At the LAK on r2SCAN geometries level, an O atom (neighbours Zn at 1.92 Å (which has 4 O), Zn at 1.95 Å (4 O), Zn at 1.99 Å (4 O), Zn at 2.03 Å (4 O); 3.13 Å from the defect) at an O vacancy (charge +2; the missing O was bonded to 2 In and 2 Zn; nearest metals In at 2.2 Å, In at 2.4 Å, Zn at 2.7 Å, Zn at 2.9 Å and Zn at 3.1 Å) in amorphous InGaZnO4 (cooled at 270 K/ps) (remark: such values missed their lab check; a learned potential made the glass) shows a C_Q (e²qQ/h) of ¹⁷O of 1.00 MHz and an electric field gradient asymmetry parameter of 0.67. At the LAK on r2SCAN geometries level, an O atom (bonded to 2 In and 1 Ga; to 3 In without the defect; 2.83 Å from the defect) at interstitial H (charge -1; as a hydroxyl; nearest metals In at 2.5 Å, In at 2.8 Å, In at 2.8 Å, Ga at 2.8 Å and Zn at 2.9 Å) in amorphous In-Ga-Zn oxide (In:Ga:Zn = 10:1:1) (remark: such values missed their lab check; a learned potential made the glass; it may ionize in a larger cell; metals trap two of the electrons, and in HSE06 such forms are almost never as stable as charge +1; includes a lasting rearrangement of the glass) shows a C_Q (e²qQ/h) of ¹⁷O of 4.15 MHz. According to LAK on r2SCAN geometries, an O atom (bonded to 4 In at 2.12 to 2.30 Å) in amorphous mixed oxide of indium, gallium and zinc in the atomic proportions 4:1:1 (defect-free, quenched sample 1) (remark: such values missed their lab check; a learned potential made the glass) has a C_Q (e²qQ/h) of ¹⁷O of 1.34 MHz. At the LAK on r2SCAN geometries level, an O atom (neighbours Zn at 2.05 Å (which has 4 O), In at 2.05 Å (5 O), Zn at 2.07 Å (4 O), In at 2.28 Å (5 O); 2.5 Å from the defect) at an O vacancy (charge +2; the missing O was bonded to 1 In and 3 Zn; nearest metals Zn at 2.0 Å, Zn at 2.0 Å, Zn at 2.3 Å, In at 2.7 Å and In at 3.3 Å) in amorphous In-Zn oxide (In:Zn = 2:1) (remark: such values missed their lab check; a learned potential made the glass; the sign means little, as η is near 1) shows a C_Q (e²qQ/h) of ¹⁷O of -2.24 MHz and an electric field gradient asymmetry parameter of 0.96. At the r²SCAN level, an O atom (bonded to 3 In at 2.04 to 2.13 Å) in amorphous mixed oxide of indium, gallium and zinc in the atomic proportions 5:1:3 (defect-free, quenched sample 2) (remark: such values missed their lab check; a learned potential made the glass) shows a C_Q (e²qQ/h) of ¹⁷O of 4.90 MHz and an electric field gradient asymmetry parameter of 0.74. At the LAK on r2SCAN geometries level, an O atom (bonded to 3 Ga; 2.68 Å from the defect) (the lower in coupling of 2 such) at an O vacancy holding one H (charge -1; as H on metal; the missing O was bonded to 3 Ga; nearest metals Ga at 1.6 Å, Ga at 1.6 Å, Ga at 2.1 Å, Ga at 3.3 Å and Ga at 3.4 Å) in amorphous-phase Ga2O3 (remark: such values missed their lab check; a learned potential made the glass; metals trap two of the electrons, and in HSE06 such forms are almost never as stable as charge +1) shows a C_Q (e²qQ/h) of ¹⁷O of 4.36 MHz. At the LAK on r2SCAN geometries level, an O atom (bonded to 2 In and 2 Zn at 1.92 to 2.18 Å) (the lower in coupling of 2 such) in amorphous ternary oxide containing indium and zinc in a mole ratio of 1 to 3 (defect-free, quenched sample 1) (remark: such values missed their lab check; a learned potential made the glass; the sign means little, as η is near 1) shows a C_Q (e²qQ/h) of ¹⁷O of 0.88 MHz. According to HSE06 on r2SCAN geometries, an O atom (bonded to 1 Ga and 3 Zn at 1.89 to 2.03 Å) in amorphous mixed oxide of indium, gallium and zinc in the atomic proportions 4:2:3 (defect-free, quenched sample 2) (remark: such values missed their lab check; a learned potential made the glass) has a C_Q (e²qQ/h) of ¹⁷O of -1.87 MHz. At the r²SCAN level, an O atom (bonded to 2 In and 2 Zn; 3.44 Å from the defect) at interstitial H (charge -1; as a hydroxyl; nearest metals Zn at 2.3 Å, Ga at 2.4 Å, Zn at 2.7 Å, In at 2.8 Å and Ga at 2.8 Å) in amorphous mixed oxide of indium, gallium and zinc in the atomic proportions 3:1:2 (remark: such values missed their lab check; a learned potential made the glass; it may ionize in a larger cell; metals trap two of the electrons, and in HSE06 such forms are almost never as stable as charge +1; includes a lasting rearrangement of the glass) shows a C_Q (e²qQ/h) of ¹⁷O of -2.25 MHz and an electric field gradient asymmetry parameter of 0.24. At the r²SCAN level, an O atom (bonded to 4 Zn at 1.89 to 2.03 Å) (the lower in coupling of 2 such) in amorphous mixed oxide of indium, gallium and zinc in the atomic proportions 5:1:6 (defect-free, quenched sample 2) (remark: such values missed their lab check; a learned potential made the glass) shows a C_Q (e²qQ/h) of ¹⁷O of -1.06 MHz and an electric field gradient asymmetry parameter of 0.24. At the r²SCAN level, an O atom (bonded to 3 In and 1 Zn; 2.72 Å from the defect) at an O vacancy holding two H (charge 0; as two H on metals; the missing O was bonded to 4 In; nearest metals In at 2.1 Å, In at 2.1 Å, In at 2.3 Å, In at 2.5 Å and In at 3.5 Å) in amorphous ternary oxide containing indium and zinc in a mole ratio of 1 to 1 (remark: such values missed their lab check; a learned potential made the glass; includes a lasting rearrangement of the glass; the sign means little, as η is near 1) shows a C_Q (e²qQ/h) of ¹⁷O of 1.53 MHz and an electric field gradient asymmetry parameter of 1. According to LAK on r2SCAN geometries, an O atom (bonded to 4 Zn; 3.97 Å from the defect) at an O vacancy (charge 0; the missing O was bonded to 4 Zn; nearest metals Zn at 1.7 Å, Zn at 1.9 Å, Zn at 2.1 Å, Zn at 2.8 Å and Zn at 2.9 Å) in amorphous In-Zn oxide (In:Zn = 1:5) (remark: such values missed their lab check; a learned potential made the glass; it may ionize in a larger cell) has a C_Q (e²qQ/h) of ¹⁷O of 1.82 MHz. At the HSE06 on r2SCAN geometries level, an O atom (bonded to 1 In, 1 Ga and 1 Zn; 3.36 Å from the defect) at an O vacancy (charge +2; the missing O was bonded to 2 In, 1 Ga and 1 Zn; nearest metals In at 2.0 Å, Zn at 2.2 Å, Ga at 2.3 Å, In at 2.7 Å and Zn at 3.3 Å) in amorphous mixed oxide of indium, gallium and zinc in the atomic proportions 1:3:6 (remark: such values missed their lab check; a learned potential made the glass; includes a lasting rearrangement of the glass) shows a C_Q (e²qQ/h) of ¹⁷O of 4.53 MHz. At the LAK on r2SCAN geometries level, an O atom (bonded to 2 In, 1 Ga and 1 Zn; 3.30 Å from the defect) at an O vacancy (charge 0; the missing O was bonded to 2 Ga and 1 Zn; nearest metals Zn at 1.5 Å, Ga at 1.6 Å, Ga at 2.3 Å, Ga at 2.5 Å and Ga at 3.4 Å) in amorphous mixed oxide of indium, gallium and zinc in the atomic proportions 2:1:1 (remark: such values missed their lab check; a learned potential made the glass) shows a C_Q (e²qQ/h) of ¹⁷O of 2.29 MHz. According to LAK on r2SCAN geometries, an O atom (bonded to 3 In and 1 Ga; 3.79 Å from the defect) at an O vacancy holding one H (charge +1; as H on metal; the missing O was bonded to 3 In; nearest metals In at 2.0 Å, In at 2.1 Å, In at 2.2 Å, In at 3.7 Å and In at 3.7 Å) in amorphous ternary oxide containing indium and gallium in a mole ratio of 3 to 1 (remark: such values missed their lab check; a learned potential made the glass) has a C_Q (e²qQ/h) of ¹⁷O of 2.24 MHz. At the HSE06 on r2SCAN geometries level, an O atom (bonded to 3 In; 2.90 Å from the defect) at interstitial H (charge +1; as a hydroxyl; nearest metals In at 2.6 Å, In at 2.7 Å, In at 2.8 Å, Ga at 2.8 Å and In at 3.0 Å) in amorphous mixed oxide of indium, gallium and zinc in the atomic proportions 3:1:1 (remark: such values missed their lab check; a learned potential made the glass) shows a C_Q (e²qQ/h) of ¹⁷O of 5.87 MHz. At the r²SCAN level, an O atom (bonded to 1 In, 2 Ga and 1 Zn at 1.87 to 2.46 Å) in amorphous In-Ga-Zn oxide (In:Ga:Zn = 1:3:2) (defect-free, quenched sample 7) (remark: such values missed their lab check; a learned potential made the glass) shows a C_Q (e²qQ/h) of ¹⁷O of -2.23 MHz and an electric field gradient asymmetry parameter of 0.83. At the HSE06 on r2SCAN geometries level, an O atom (of a hydroxyl; neighbours Ga at 1.89 Å (which has 4 O), In at 2.17 Å (6 O); H at 0.994 Å; 0.99 Å from the defect) at interstitial H (charge +1; as a hydroxyl; nearest metals Ga at 2.4 Å, In at 2.5 Å, Ga at 2.7 Å, Ga at 2.8 Å and In at 3.2 Å) in amorphous mixed oxide of indium, gallium and zinc in the atomic proportions 2:2:1 (remark: such values missed their lab check; a learned potential made the glass; the sign means little, as η is near 1) shows a C_Q (e²qQ/h) of ¹⁷O of 5.30 MHz and an electric field gradient asymmetry parameter of 0.90. According to HSE06 on r2SCAN geometries, an O atom (neighbours In at 2.09 Å (which has 5 O), In at 2.18 Å (5 O), In at 2.29 Å (5 O), In at 2.45 Å (7 O); 2.47 Å from the defect) at an O vacancy holding one H (charge +1; as H on metal; the missing O was bonded to 3 In; nearest metals In at 1.6 Å, In at 2.2 Å, In at 2.4 Å, In at 3.1 Å and In at 3.8 Å) in amorphous-phase In2O3 (remark: such values missed their lab check; a learned potential made the glass; includes a lasting rearrangement of the glass) has a C_Q (e²qQ/h) of ¹⁷O of 3.17 MHz and an electric field gradient asymmetry parameter of 0.32. According to HSE06 on r2SCAN geometries, an O atom (bonded to 2 In and 1 Ga at 1.85 to 2.14 Å) in amorphous ternary oxide containing indium and gallium in a mole ratio of 1 to 2 (defect-free, quenched sample 1) (remark: such values missed their lab check; a learned potential made the glass) has a C_Q (e²qQ/h) of ¹⁷O of 4.42 MHz. At the r²SCAN level, an O atom (bonded to 2 In and 1 Ga; 2.50 Å from the defect) at an O vacancy (charge 0; the missing O was bonded to 1 In, 1 Ga and 2 Zn; nearest metals Ga at 1.7 Å, In at 1.9 Å, Zn at 2.0 Å, Zn at 2.6 Å and Ga at 2.8 Å) in amorphous In-Ga-Zn oxide (In:Ga:Zn = 2:1:3) (remark: such values missed their lab check; a learned potential made the glass; it may ionize in a larger cell) shows a C_Q (e²qQ/h) of ¹⁷O of -5.87 MHz and an electric field gradient asymmetry parameter of 0.82. At the r²SCAN level, an O atom (bonded to 2 Ga and 1 Zn at 1.81 to 2.02 Å) in amorphous mixed oxide of indium, gallium and zinc in the atomic proportions 1:2:1 (defect-free, quenched sample 4) (remark: such values missed their lab check; a learned potential made the glass) shows a C_Q (e²qQ/h) of ¹⁷O of 5.62 MHz and an electric field gradient asymmetry parameter of 0.86. At the LAK on r2SCAN geometries level, an O atom (bonded to 2 In and 1 Ga; 3.96 Å from the defect) at an O vacancy (charge 0; the missing O was bonded to 1 In and 2 Ga; nearest metals Ga at 1.3 Å, Ga at 1.6 Å, In at 2.2 Å, In at 3.4 Å and Ga at 3.4 Å) in amorphous mixed oxide of indium, gallium and zinc in the atomic proportions 1:4:1 (remark: such values missed their lab check; a learned potential made the glass) shows a C_Q (e²qQ/h) of ¹⁷O of 4.19 MHz.